Computed values

C₇H₈N₄S (P2₁) / r²SCAN+D3(BJ) / directional harmonic mean hole mass ⟨1/mh*⟩⁻¹: 3.598 m0 / Hill shear modulus: 5.61 GPa / E_Hill: 14.52 GPa / Voigt-Reuss-Hill Poisson ratio ν_VRH: 0.295
Ga2 Se4 Te1 (I4/m), under uniaxial strain of +2% in the [001] direction / SCAN+rVV10 / directional harmonic mean hole mass ⟨1/mh*⟩⁻¹: 1.059 m0 / strain energy Es: 2.779 meV/atom / σ (uniaxial, tension positive): 1.637 GPa
zinc sulfide (P6₃/mmc) / DFT-PBEsol / directional harmonic mean hole mass ⟨1/mh*⟩⁻¹: 0.467 m0 [expt.: ZnS (wurtzite, P63mc): hole mass 0.6 m_e]
C₆H₆S₆ (P2₁/c), under uniaxial strain of +0.8% in the [010] direction / DFT (LDA) / directional harmonic mean hole mass ⟨1/mh*⟩⁻¹: 3.839 m0